DFT results

| formula | space group | case | theory | remark | result |
|---|---|---|---|---|---|
| Ga6Ge5 | R-3c | gallium-site lead, 1-in-36 replacement | N12 | - | theoretical HOMO-LUMO gap 0.000 eV |
| Sn3Ge5SeTe7 | P1 | germanium-site aluminum (site 5 of 5), 1-in-10 replacement | GGA-PBEsol | - | theoretical HOMO-LUMO gap 0.000 eV |
| SnGe3S2Se2 | R3m | neutral tin-on-germanium antisite (site 2 of 3), calculated in a cell of 32 atoms | LDA | - | theoretical HOMO-LUMO gap 0.087 eV |
| In2Ga6N7As | P3m1 | neutral indium vacancy (site 1 of 2), calculated in a cell of 48 atoms | WC | doubtful: the moment doesn't fit the electron count, so bands are partly filled on this k-mesh | theoretical HOMO-LUMO gap 0.000 eV |
| tetragonal scheelite bismuth vanadate | - | bismuth-site zirconium, 1-in-4 replacement | HSE06 | - | theoretical HOMO-LUMO gap 1.800 eV; total spin magnetic moment of the cell 1 μ_B; maximum spin magnetic moment on a single atom 0.786 μ_B |
| YAgPd6O8 | Pm-3 | - | MS0 | - | theoretical HOMO-LUMO gap 0.000 eV |
| Sr5Se4Te | I4/m | Sb substituting for Se, 1 in 16 | DD-r²SCANH | - | theoretical HOMO-LUMO gap 1.598 eV; total spin magnetic moment of the cell 1 μ_B; maximum spin magnetic moment on a single atom 0.539 μ_B |
| Ru3Sn7 | Im-3m | - | HSE06 | - | theoretical HOMO-LUMO gap 0.000 eV |
| LaCoC2 | P41 | Al substituting for Co, 12.5% Al | GGA-PBEsol | - | theoretical HOMO-LUMO gap 0.000 eV |
| Cs2PdI2Br4 | I4/mmm | bromine-site tellurium, 1-in-16 replacement | vdW-DF-cx | - | theoretical HOMO-LUMO gap 0.000 eV |
| ordered Ta0.5Nb0.5P | C2 | - | HSE06 | - | theoretical HOMO-LUMO gap 0.031 eV |
| InGa2As3 | P1 | indium-site lead, 1-in-6 replacement | MS-B86bl | - | theoretical HOMO-LUMO gap 0.000 eV |
| SnGeS2Se2 | P2_1/m | tin-site gallium, 1-in-4 replacement | rVV10 | doubtful: the moment doesn't fit the electron count, so bands are partly filled on this k-mesh | theoretical HOMO-LUMO gap 0.000 eV |
| Chevrel-phase Mo3S4 | - | sulfur-site carbon (4-fold site), 1-in-16 replacement | HSE06 | doubtful: the cell isn't fully relaxed | theoretical HOMO-LUMO gap 0.157 eV |
| AgCuHgSnTe4 | I-4 | neutral Hg-on-Cu antisite, 32-atom cell | GGA-PBEsol | - | theoretical HOMO-LUMO gap 0.000 eV |
| Ga3AlP3Sb | P3m1 | Ge substituting for Ga (site 2 of 6), 1 in 18 | HSE06 | - | theoretical HOMO-LUMO gap 0.000 eV |
| magnesium oxide | Ibam | oxygen-site phosphorus (site 2 of 3), 1-in-24 replacement | CAM-B3LYP | - | theoretical HOMO-LUMO gap 4.787 eV; total spin magnetic moment of the cell 1 μ_B; maximum spin magnetic moment on a single atom 0.460 μ_B |
| zirconium triselenide | P2_1/m | selenium-site magnesium (site 1 of 3), 1-in-24 replacement | HSE06 | - | theoretical HOMO-LUMO gap 0.000 eV |
| Cd5HgSe6 | Cm | selenium-site arsenic (site 4 of 6), 1-in-18 replacement | HISS | - | theoretical HOMO-LUMO gap 0.718 eV; total spin magnetic moment of the cell 1 μ_B; maximum spin magnetic moment on a single atom 0.412 μ_B |
| In5Ga2As3Sb4 | Cm | neutral antimony-on-indium antisite (site 5 of 5), calculated in a cell of 42 atoms | HSE06 | - | theoretical HOMO-LUMO gap 0.000 eV; maximum spin magnetic moment on a single atom 0.000 μ_B |
| RbTlCdSe2 | C2/m | selenium-site phosphorus (3-fold site), 1-in-12 replacement | HISS | - | theoretical HOMO-LUMO gap 1.192 eV; total spin magnetic moment of the cell 1 μ_B; maximum spin magnetic moment on a single atom 0.417 μ_B |
| delafossite AgInO2 | R-3m | Nb substituting for Ag, 1 in 7 | WC | doubtful: the moment doesn't fit the electron count, so bands are partly filled on this k-mesh | theoretical HOMO-LUMO gap 0.000 eV |
| LiH2SeI | Pmma | neutral I vacancy, 40-atom cell | CAM-B3LYP | - | theoretical HOMO-LUMO gap 4.138 eV; total spin magnetic moment of the cell 1 μ_B; maximum spin magnetic moment on a single atom 0.245 μ_B |
| alpha-calcium fluoride | - | calcium-site palladium, 1-in-8 replacement | HSE06 | - | theoretical HOMO-LUMO gap 3.859 eV; total spin magnetic moment of the cell 2 μ_B; maximum spin magnetic moment on a single atom 1.633 μ_B |